{"formula": "SnGe", "sg": "P63/mmc", "xc": "GFN1-xTB (tight binding)", "θD^el [K]": 265.4}
{"formula": "NbAg", "sg": "No. 123", "xc": "rSCAN", "density of electronic states g(E) within roughly 0.2 eV on either side of the Fermi level [states/eV per atom]": 0.964, "⟨vF⟩ [10⁵ m/s]": 5.148}